When MoS$_{3}$SnTe in P3m1, trigonal is calculated with rVV10, the compression modulus is 33 GPa. When AuClO$_{2}$Sr$_{2}$ in R-3m, rhombohedral is calculated with DFT-PBEsol, the compression modulus is 55 GPa. When ZrReS₂Te₂ in P3m1, no. 156 is calculated with rVV10, the compression modulus is 43 GPa. We ran SevenNet-0 (machine-learned potential) on BiGa$_{5}$P$_{4}$ in R3m, rhombohedral and found that its compression modulus is 57 GPa.